{"formula": "Zn2CdO3", "sg": "P6_3mc, no. 186", "case": "lattice fixed to that of MgZn2O3", "xc": "DD-r²SCANH", "calculated minimum direct band gap [eV]": 2.106}
{"formula": "TaCs3S2Se2", "sg": "Fmm2, no. 42", "case": "under biaxial strain of -1% in the (001) plane", "xc": "HSE06", "calculated minimum direct band gap [eV]": 3.422, "E(ε) − E(0) [meV atom⁻¹]": 0.833, "mean biaxial stress (tension positive) [GPa]": -0.341}
{"formula": "ordered Mo0.5W0.5Se1.75S0.25", "sg": "Cm, no. 8", "case": "uniaxial strain ∥ [001]: -1.5%, transverse dimensions constant", "xc": "DD-RSH-CAM+SOC", "calculated minimum direct band gap [eV]": 1.217}
{"formula": "ordered Si0.5Sn0.5", "sg": "P-6m2, no. 187", "case": "under biaxial strain of +1% in the (0001) plane", "xc": "HSE06", "calculated minimum direct band gap [eV]": 0.569}
{"formula": "InY2RbS4", "sg": "P-6m2, no. 187", "case": "under biaxial strain of +1% in the (11-20) plane", "xc": "optB88-vdW", "calculated minimum direct band gap [eV]": 2.462}
{"formula": "ScY2N3", "sg": "Immm", "xc": "HSE06", "calculated minimum direct band gap [eV]": 1.496}
{"formula": "GaCdSbS", "sg": "R3m, no. 160", "case": "under biaxial strain of -0.8% in the (11-20) plane", "xc": "HSE06", "calculated minimum direct band gap [eV]": 0.895, "E(ε) − E(0) [meV atom⁻¹]": 1.752, "mean biaxial stress (tension positive) [GPa]": -0.900}
{"formula": "HgGeF6", "sg": "R-3, no. 148", "xc": "DD-RSH-CAM", "calculated minimum direct band gap [eV]": 8.638}
{"formula": "CuPt-ordered GaAs0.5Sb0.5", "sg": "R3m, no. 160", "case": "under biaxial strain of +3% in the (0001) plane", "measured": "unstrained GaAs0.5Sb0.5 (alloy, F-43m): band gap = 0.81 eV", "xc": "r2SCAN", "remark": "doubtful: the gap is so narrow that the bands may be crossed or inverted", "calculated minimum direct band gap [eV]": 0.073}
{"formula": "spinel zinc gallate", "sg": "Fd-3m, no. 227", "case": "under 3 GPa", "xc": "r2SCAN", "calculated minimum direct band gap [eV]": 3.470}
{"formula": "ordered In0.6Ga0.4As", "sg": "R3m, no. 160", "case": "(0001) plane strained biaxially by +3%, remaining dimensions unchanged", "xc": "HSE06", "calculated minimum direct band gap [eV]": 0.254}
{"formula": "C2F4", "sg": "P21/c", "case": "at 3 GPa", "xc": "HSE06+D3", "calculated minimum direct band gap [eV]": 6.840}